Simulation summary

amorphous SiO2 with 4.1 OH per nm², reaction Co(CO)3(NO) → Co(CO)2(NO)* + CO at a full inhibitor layer of (dimethylamino)trimethylsilane (bound by SiMe3(NMe2) + H* → SiC3H9* + C2H7N; 2.8 per nm²), less one molecule per cell,, 1.45 nm² cell; rev-vdW-DF2//r²SCAN+rVV10 (remark: not checked against measurements; one patch of a glass that a learned potential made; the slab has a lower form); ΔE_rxn (separated reactants → adsorbed products): 0.96 eV; overall reaction energy, separated reactants to separated products: 1.06 eV
a-HfO₂ with an OH site density of 6.7 sites/nm², reaction HfCl4 → HfCl3* + Cl* at a full inhibitor layer of dichlorodimethylsilane (bound by SiMe2Cl2 + H* → SiC2H6Cl* + HCl; 3.3 per nm²), less one molecule per cell,, surface cell area 1.19 nm²; r²SCAN+rVV10 (remark: not checked against measurements; an unconfirmed saddle; one patch of a glass that a learned potential made); apparent barrier (transition state vs. separated reactants): -0.17 eV; E_TS − E_IS, with the adsorbed state as initial state (IS): 1.05 eV; ΔE_TS, inhibited minus uninhibited surface, each at its best site: 2.10 eV
bare TiN(100) slab, reaction [C4H11O3Si]* + Mo(CO)6 → [C4H11O3Si]Mo(CO)5* + CO at a full inhibitor layer of butyltrihydroxysilane (bound by Si(nBu)(OH)3 → SiC4H11O3* + ½ H2; 5.6 per nm²), 1.78 nm² surface unit cell, gas-phase pressure of 10 Pa; transition-state theory on optB88-vdW//r²SCAN+rVV10 (remark: not checked against measurements; from a constrained structure, not a true saddle; the final products' energy is unknown; with estimated vibrations); log10 of the site-normalised net rate (s⁻¹) at 150 °C, parallel reactions not considered: -76.3; log10 of the site-normalised net rate (s⁻¹) at 250 °C, parallel reactions not considered: -62.1; log10 of the site-normalised net rate (s⁻¹) at 350 °C, parallel reactions not considered: -52.4
bare W(110), reaction [C3H2N2]H* + HfCl4 → [C3H2N2]HfCl3* + HCl at a full inhibitor layer of imidazole (bound by imidazole → C3H3N2* + ½ H2; 6.1 per nm²), 1.48 nm² cell, gas at 10 Pa; transition-state theory on r²SCAN+rVV10 (remark: not checked against measurements; with estimated vibrations); log10 of the site-normalised net rate (s⁻¹) at 150 °C, parallel reactions not considered: -11.7; log10 of the site-normalised net rate (s⁻¹) at 250 °C, parallel reactions not considered: -9.7; log10 of the site-normalised net rate (s⁻¹) at 350 °C, parallel reactions not considered: -8.3
Ru(0001) (clean surface), reaction Ir(MeCp)(chd) → Ir(MeCp)* + chd* (Ir(MeCp)(chd) = (1,3-cyclohexadiene)(methylcyclopentadienyl)iridium), surface cell area 1.01 nm²; RPBE//r²SCAN+rVV10 (remark: r2SCAN+rVV10 missed its lab check on barriers; crowded by its periodic images; the saddle covers only part of the step); apparent barrier (transition state vs. separated reactants): 0.92 eV
Cu(111) (clean surface), H2O adsorbed on a full inhibitor layer of octylphosphonic acid (bound by OctPO3H2 → PC8H18O3* + ½ H2; 5.4 per nm²), surface cell area 1.48 nm²; optB88-vdW//r²SCAN+rVV10 (remark: r2SCAN+rVV10 missed its lab check on layers' densities and losses; includes a rearrangement of the surface); molecular adsorption energy, E(surface + molecule) − E(surface) − E(molecule): -0.11 eV